DFT results

Q: What does r2SCAN meta-GGA give for ThCoGa(10-10) surface (space group P-62m) (Th termination above Co)?
A: The work function is 2.92 eV.

Q: What does r2SCAN meta-GGA give for the (110) surface of SrLa3Cr4O12 (space group Cm) (ending in 2 O over O, SrLaCr2, O, 2 O, 2 O and O)?
A: The work function is 4.79 eV.

Task: estimate the r2SCAN meta-GGA result for La2RuIr3P4(001) surface (space group P-4m2) (La termination above Ir).
Answer: work function 2.63 eV

Task: estimate the r2SCAN meta-GGA result for LaNi2P2(001) surface (space group I4/mmm) (P termination above 2 Ni).
Answer: work function 5.02 eV

Task: estimate the r2SCAN meta-GGA result for Ta2VC2(20-1) surface (space group C2/m) (Ta2C2 termination above V).
Answer: work function 3.92 eV

Task: estimate the r2SCAN meta-GGA result for MgTiZn2(100) surface (space group P4/mmm) (MgZn termination above TiZn).
Answer: work function 3.93 eV

Task: estimate the r2SCAN meta-GGA result for EuAg5(0001) surface (space group P6/mmm) (EuAg2 termination above 3 Ag).
Answer: work function 3.80 eV

Task: estimate the r2SCAN meta-GGA result for Y3Ni2In3(11-21) surface (space group P-62m) (2 Ni termination above 2 Y).
Answer: work function 3.49 eV

Q: What does r2SCAN meta-GGA give for the (10-11) surface of LaNi2Si (space group R-3m) (ending in Si over Ni)?
A: The work function is 4.37 eV.

Task: estimate the r²SCAN+rVV10 result for Ba2Sr2Bi2O(100) surface (space group I4/mmm) (Ba2Sr2Bi2O termination above Ba2Sr2Bi2O).
Answer: work function 2.86 eV

Task: estimate the r2SCAN meta-GGA result for TbNiGa(001) surface (space group Pnma) (Tb termination above Ni).
Answer: work function 3.06 eV

Task: estimate the r2SCAN meta-GGA result for UNi2Ge2(101) surface (space group I4/mmm) (U termination above Ni).
Answer: work function 2.47 eV

Q: What does r2SCAN meta-GGA give for MnSi2(100) surface (space group P4/mmm) (half a plane of Si termination above Mn)?
A: The work function is 4.17 eV.

Q: What does r2SCAN meta-GGA give for La5Cu5O13(100) surface (space group P4/m) (half a plane of La termination above CuO)?
A: The work function is 3.88 eV.

Q: What does r2SCAN meta-GGA give for Sr2Zn4InGe3(001) surface (space group P-4m2) (Sr termination above Ge)?
A: The work function is 2.09 eV.

Task: estimate the r2SCAN meta-GGA result for Ru2Zn3Sn2(100) surface (space group Pnma) (RuZn termination above Zn).
Answer: work function 4.60 eV

Task: estimate the r2SCAN meta-GGA result for L21 AgAuZn2(111) surface (Zn termination above Au).
Answer: work function 4.26 eV

Q: What does r²SCAN+rVV10 give for ordered AgTe0.5Se1.5(001) surface (space group Cc) (2 Se termination above Ag2Te)?
A: The work function is 5.41 eV.

Q: What does r2SCAN meta-GGA give for Ca5Zn4(001) surface (space group C2/m) (Ca termination above CaZn)?
A: The work function is 2.58 eV.

Task: estimate the r2SCAN meta-GGA result for Hf5Al3N(0001) surface (space group P63/mcm) (N (out of Hf2N) termination above Hf3Al3).
Answer: work function 4.52 eV

Task: estimate the r2SCAN meta-GGA result for the (0001) surface of Ti4SiN3 (space group P63/mmc) (ending in Si over Ti).
Answer: work function 5.68 eV

Q: What does r2SCAN meta-GGA give for the (111) surface of Ca2Ir2O7 (space group Fd-3m) (ending in 3 O over CaIr3)?
A: The work function is 4.01 eV.

Q: What does r2SCAN meta-GGA give for ScPd2In4(100) surface (space group P4/mmm) (half a plane of PdIn2 termination above ScPdIn2)?
A: The work function is 4.01 eV.

Q: What does r2SCAN meta-GGA give for Hf3Cu4Si2(10-10) surface (space group P-62m) (Cu termination above Si)?
A: The work function is 4.48 eV.

Task: estimate the r2SCAN meta-GGA result for the (11-20) surface of Cu5Si (space group P-62m) (ending in Cu2Si over 3 Cu).
Answer: work function 4.80 eV

Q: What does r2SCAN meta-GGA give for TiVInC(0001) surface (space group P-3m1) (Ti termination above C)?
A: The work function is 3.92 eV.

Q: What does r2SCAN meta-GGA give for the (101) surface of Ca2Pt4Ga3Al (space group P-4m2) (ending in half a plane of Ca over PtGa)?
A: The work function is 3.28 eV.

Task: estimate the r2SCAN meta-GGA result for the (130) surface of SrLaGa3 (space group Cmcm) (ending in Ga over Ga and Sr).
Answer: work function 3.18 eV

Task: estimate the r2SCAN meta-GGA result for ThNiSn(100) surface (space group F-43m) (ThSn termination above Ni).
Answer: work function 3.34 eV

Task: estimate the r2SCAN meta-GGA result for the (0001) surface of Co3InSnS2 (space group R-3m) (ending in In over S).
Answer: work function 4.87 eV

Task: estimate the r2SCAN meta-GGA result for the (11-1) surface of SrLaO2(O2) (space group Cm) (ending in O over O and SrLa).
Answer: work function 5.03 eV

Q: What does r2SCAN meta-GGA give for the (100) surface of A15 Mo3Ge (space group Pm-3n) (ending in Mo2Ge over Mo)?
A: The work function is 4.53 eV.